L12 MnNi3 in #221, -1.6% biaxial strain parallel to (001) / MEAM (force field) / strain energy: 3.999 meV atom⁻¹ / mean in-plane stress (negative in compression): -3.645 GPa
CsBr3 in #2 / B1WC / mean atomic volume: 47 Å³/atom